At the r2SCAN+rVV10//rev-vdW-DF2 level, the reaction CCC* → C2* + C* on Si-terminated ZrSi2(021) (axes c < a < b) (remark: not checked against measurements) shows a ΔE_rxn (species adsorbed separately) of -0.20 eV.
According to RPBE//rev-vdW-DF2, the elementary step Al(CH₃CH(CH₂)CH₃)3* + RhCl(PF₃)₂* → Al(CH₃CH(CH₂)CH₃)3Cl* + Rh(PF₃)₂* on RhAl(110) with mixed Al/Rh termination (remark: this method puts whole depositions too far uphill) has a ΔE_rxn (species adsorbed separately) of -0.85 eV.
At the r2SCAN on r2SCAN+rVV10 geometries level, the reaction Si-H + H2 → Si-H + H2 of one molecule with one Si-H bond in hydrogenated amorphous silicon carbide (a-SiC:H, 42 at.% H, Si₄₀C₄₄H₆₀ cell) (H bound to 1 Si is displaced from Si with 1 H and 3 C ligands, at a single representative 1.5 Å bond) (remark: the same calculation in r2SCAN+rVV10 missed its lab check on reaction energies; the glass is a bond-switching model; an exchange, so it measures only a rearrangement of the glass) shows a ΔE_r (free gas + empty glass → reacted glass + free gaseous byproduct, < 0 if favorable) of 0.00 eV.
According to r2SCAN+rVV10//rev-vdW-DF2, the step in which adsorbed RhCl(PF₃)₂ and adsorbed B react to give adsorbed Rh(PF₃)₂ and adsorbed BCl on Rh(211) (remark: this method puts whole depositions too far uphill; a bond is so stretched that an adsorbate may be little more than its pieces; the slab's lower magnetic state isn't used) has a ΔE_rxn (species adsorbed separately) of 0.15 eV.
At the HSE06-D3(BJ)//r2SCAN+rVV10 level, the reaction SiHCl* → SiCl* + H* (decomposition of an adsorbed fragment; the group's H moves to a surface Si atom that is bonded to its site) bridging neighbouring atoms of two dimers in one row (Si and Si) on (001)-(2×1) surface of Si, clean away from the reaction site (cell cross-section 2.36 nm² parallel to the surface) (remark: not checked against measurements; a state with two lone dangling bonds may have a lower, spin-polarized form; its electronic state is in doubt) shows a reaction energy of -0.02 eV.
At the rev-vdW-DF2 level, the reaction NH2NH* → NHNH* + H* on Mo(111) (remark: not checked against measurements) shows a ΔE_rxn (species adsorbed separately) of -0.18 eV.
According to rev-vdW-DF2//r2SCAN+rVV10, the reaction [C6H6N]* + AlMe3 → Me* + [C6H6N]AlMe2* (AlMe3 = trimethylaluminium) at a full inhibitor layer of aniline (bound by aniline → C6H6N* + ½ H2; 1.9 per nm²) on Ru(0001) (clean surface) (cell footprint 1.57 nm²) (remark: not checked against measurements) has a ΔE_r for forming the adsorbed products from the non-interacting reactants of -1.11 eV.
At the RPBE//rev-vdW-DF2 level, *SiClOH → *SiOH + *Cl on Mo₅Si₃(110) (Si-terminated) (remark: not checked against measurements) shows a ΔE_rxn (species adsorbed separately) of -0.18 eV.
At the optB88-vdW//rev-vdW-DF2 level, the reaction iPr-amd* → CH3CH(CH3)NCCH3* + CH3CH(CH3)N* on Si-terminated CoSi2(111) (iPr-amd: N,N'-diisopropylacetamidinate) (remark: not checked against measurements) shows a ΔE_rxn (species adsorbed separately) of -0.04 eV.
At the r2SCAN+rVV10//rev-vdW-DF2 level, the elementary step TiF₃* → TiF₂* + F* over the silicon-terminated (021) facet of C49-phase TiSi₂ (axis convention a < c < b) (remark: this method puts whole depositions too far uphill; the surface itself rearranges) shows a ΔE_rxn (species adsorbed separately) of 0.26 eV.
At the r2SCAN+rVV10//rev-vdW-DF2 level, the reaction CH3O* → HCHO* + H* on Si-terminated HfSi(210) (axes b < c < a) (remark: not checked against measurements) shows a ΔE_rxn (species adsorbed separately) of 0.54 eV.
According to RPBE//rev-vdW-DF2, CH₃CNCH₃(a) → CH₃CNCH₂(a) + H(a) on the Al-terminated (001) face of θ-CuAl₂ (remark: not checked against measurements) has a ΔE_rxn (species adsorbed separately) of 0.30 eV.
At the RPBE//r2SCAN+rVV10 level, the etch step *NbF2 + *F → NbF3(g) (the Nb is an adatom, and takes F from the terrace) on Nb(110) with 7.3 F per nm² on its terrace (1.23 nm² cell) (remark: not checked against measurements; the open-shell product is less sure) shows an overall reaction energy to the desorbed products of 2.38 eV and an E_des of the gaseous product of 1.77 eV.
At the optB88-vdW//rev-vdW-DF2 level, the reaction Ti(N(CH3)2)* → Ti* + N(CH3)2* on Si-terminated TiSi(210) (axes b < c < a) (remark: this method puts whole depositions too far uphill) shows a ΔE_rxn (species adsorbed separately) of 0.92 eV.
According to HSE06-D3(BJ)//r2SCAN+rVV10, the reaction O-H* + SiMe2(NMe2)2 → O-SiMe2(NMe2)* + HNMe2 (SiMe2(NMe2)2 = bis(dimethylamino)dimethylsilane) on amorphous Al₂O₃ surface bearing 7.2 OH groups per nm² (cell footprint 1.11 nm²) (remark: not checked against measurements; one patch of a glass that a learned potential made; the slab has a lower form) has an energy of the separated products relative to the separated reactants of -1.15 eV.
At the rev-vdW-DF2 level, SiCl(a) + H(a) → HCl(a) + Si(a) on Cu(111) (remark: not checked against measurements) shows a ΔE_rxn (species adsorbed separately) of 1.38 eV.
According to optB88-vdW//rev-vdW-DF2, the reaction SiI2CH2CHCH2* → SiICH2CHCH2* + I* on Si-terminated NiSi2(111) (remark: not checked against measurements) has a ΔE_rxn (species adsorbed separately) of -0.27 eV.
At the ωB97M-V//r2SCAN+rVV10 level, the reaction C5H9O2* + H* → tBuCOOH at a full inhibitor layer of pivalic acid (bound by tBuCOOH + NH2* → C5H9O2* + NH3; 3.4 per nm²) on amorphous Si3N4 with 4.3 NH2 and 4.3 NH per nm² (1.16 nm² cell) (remark: r2SCAN+rVV10 missed its lab check on layers' densities and losses; its edge-sharing tetrahedra may be unusually reactive; one patch of a glass that a learned potential made; the slab has a lower form) shows a reaction energy to the adsorbed products of 1.69 eV, an energy of reaction to the separated products of 4.08 eV and a by-product desorption energy of 2.39 eV.
At the r2SCAN+rVV10 level, the reaction Mo(PhEt)2 → C16H19Mo* + H* (by C-H scission; Mo(PhEt)2 = bis(ethylbenzene)molybdenum) at a full inhibitor layer of butylphosphonic acid (bound by BuPO3H2 → PC4H10O3* + ½ H2; 5.4 per nm²), less one molecule per cell, on W(110) (clean surface) (cell footprint 1.48 nm²) (remark: not checked against measurements; the reference layer relaxed to a lower form) shows a ΔE_r for forming the adsorbed products from the non-interacting reactants of 1.22 eV.
At the RPBE//rev-vdW-DF2 level, the surface reaction CH₃NH_ads → CH₃_ads + NH_ads at the Si/Ti-terminated (0001) surface of Ti₅Si₃ (remark: not checked against measurements; its magnetic state may differ from rev-vdW-DF2's; the program warned about an electronic state) shows a ΔE_rxn (species adsorbed separately) of -1.76 eV.
At the optB88-vdW//rev-vdW-DF2 level, IrCl(CO)₃* → IrCl(CO)₂* + CO* on Si-terminated IrSi(011) (lattice parameters b < a < c) (remark: this method puts whole depositions too far uphill) shows a ΔE_rxn (species adsorbed separately) of -0.44 eV.
According to RPBE//rev-vdW-DF2, the decomposition CH₃CH(CH₂)NCHCNC* → CH₃C(CH₂)NCHCNC* + H* over Ni-terminated δ-Ni₂Si(100), indexed with b < a < c (remark: not checked against measurements) has a ΔE_rxn (species adsorbed separately) of 0.07 eV.
At the PBE0-D3(BJ) on r2SCAN+rVV10 geometries level, the reaction Si-O + NH3 → Si-NH2 + H-O of one molecule with one Si-O bond in regular-density glassy SiO₂ (structure created by bond switching) (one bond chosen as representative, 1.61 Å long, coordination 4 O at the attacked Si and 2 Si at the leaving O, angle at that O 132°) (remark: the same calculation in r2SCAN+rVV10 missed its lab check on reaction energies; the glass is a bond-switching model; the attacked bond doesn't fully break) shows a reaction energy relative to the gas-phase molecule and the pristine glass (negative = exothermic) of 1.36 eV.
At the HSE06-D3(BJ)//r2SCAN+rVV10 level, the reaction C3H9OSi* + H2 → C3H10OSi + H* at a full inhibitor layer of (dimethylamino)trimethylsilane (bound by SiMe3(NMe2) + H* → SiC3H9* + C2H7N; 2.8 per nm²) on Cu2O(100) with 5.6 bridging OH per nm² (a model of copper's native oxide) (1.43 nm² cell) (remark: r2SCAN+rVV10 missed its lab check on layers' densities and losses) shows an energy of the separated products relative to the separated reactants of 0.63 eV.
At the r2SCAN+rVV10 level, the reaction Si-CH3 + HF → Si-F + CH4 of one molecule with one Si-CH3 bond in amorphous SiCN:H with a hydrogen content of 39 at.% (simulation cell Si₃₆N₂₂C₂₈H₅₄) (at one 1.87 Å bond taken as typical, where the attacked silicon bonds to 1 H and 3 C and the departing carbon to 3 H and 1 Si, making angles of 105°, 113° and 114° with the bond) (remark: this method missed its lab check on reaction energies; the glass is a bond-switching model) shows a ΔE_r (free gas + empty glass → reacted glass + free gaseous byproduct, < 0 if favorable) of -1.66 eV.
At the rev-vdW-DF2//r2SCAN+rVV10 level, the reaction H* + H* → H2(g) (recombinative desorption) at the two atoms of one dimer (Si-H and Si-H) on Si(001)-(2×1)-H surface in which the nearest equivalent top-layer site not bonded to the reaction site holds one P atom (bare P (no H), cell area 2.36 nm²) (remark: not checked against measurements) shows a reaction energy ΔE_r to the isolated products of 1.95 eV, an energy of reaction to the adsorbed products (desorption not included) of 1.89 eV and a product desorption energy of 0.06 eV.
According to r2SCAN+rVV10, the reaction Si-F + HCl → Si-Cl + HF of one molecule with one Si-F bond in F-doped silicon oxide (SiOF) with 7 at.% F (amorphous Si₃₆F₈O₆₈ model) (avg. over 3 typical bond sites) (remark: this method missed its lab check on reaction energies; the glass is a bond-switching model) has a ΔE_r (free gas + empty glass → reacted glass + free gaseous byproduct, < 0 if favorable) of 0.63 eV.
According to HSE06-D3(BJ)//r2SCAN+rVV10, the reaction [C4H9S]* + Hf(NMe2)4 → NMe2* + [C4H9S]Hf(NMe2)3 (Hf(NMe2)4 = tetrakis(dimethylamido)hafnium) at a full inhibitor layer of butanethiol (bound by BuSH + OH* → C4H9S* + H2O; 3.3 per nm²), less one molecule per cell, on amorphous HfO₂ surface bearing 6.7 OH groups per nm² (cell footprint 1.19 nm²) (remark: not checked against measurements; one patch of a glass that a learned potential made; other bonds change too) has an energy of the separated products relative to the separated reactants of 0.70 eV.
At the RPBE//rev-vdW-DF2 level, the reaction of adsorbed Ta(NH)I₂ with adsorbed H to form adsorbed Ta(NH)I and HI on the N-terminated (10-11) surface of ε-TaN (remark: this method puts whole depositions too far uphill) shows a ΔE_rxn (species adsorbed separately) of 2.20 eV.
At the rev-vdW-DF2 level, the reaction MoH2Cp2* → MoH2(cyclo[CCHCHCHCH])(Cp)* + H* on Si-terminated Mo3Si(110) (remark: this method puts whole depositions too far uphill) shows a ΔE_rxn (species adsorbed separately) of -1.09 eV.
According to r2SCAN+rVV10, the reaction [C6H6N]* + WCl5 → Cl* + [C6H6N]WCl4 at a full inhibitor layer of aniline (bound by aniline → C6H6N* + ½ H2; 4.5 per nm²) on bare TiN(100) surface (cell footprint 1.78 nm²) (remark: not checked against measurements; in the adsorbed product the ligand only bridges to the surface) has a ΔE_r for forming the adsorbed products from the non-interacting reactants of -1.84 eV.
According to ωB97M-V//r2SCAN+rVV10, the reaction O-H* + Si(nPr)(OMe)3 → O-Si(nPr)(OMe)2* + MeOH (Si(nPr)(OMe)3 = trimethoxy(propyl)silane) on amorphous TiO₂ surface bearing 4.1 OH groups per nm² (cell footprint 1.46 nm²) (remark: not checked against measurements; one patch of a glass that a learned potential made) has a ΔE_r for forming the adsorbed products from the non-interacting reactants of -0.92 eV, an energy of the separated products relative to the separated reactants of -0.47 eV, a reaction energy between isolated reactants and isolated products, surface annealed of -0.63 eV and a by-product desorption energy of 0.45 eV.